Calculated properties

a free-standing (100) film of 5 cation layers cut from rock salt (Fm-3m) MgO, bare | r²SCAN+rVV10 (remark: not checked against measurements) | mean bond distance from surface O to its 5 nearest-neighbor cations 2.10 Å | average Bader charge on surface O atoms bonded to 5 cations -1.68 e
free-standing rock-salt (Fm-3m) ZnO(100) slab with 8 cation layers, bare | r²SCAN+rVV10 (remark: not checked against measurements) | mean bond distance from surface O to its 5 nearest-neighbor cations 2.13 Å | average Bader charge on surface O atoms bonded to 5 cations -1.29 e